{"formula": "zinc-blende beryllium sulfide", "sg": "F-43m", "case": "at a pressure of 6 GPa", "xc": "GW (G₀W₀@PBE)", "calculated smallest direct gap [eV]": 7.278}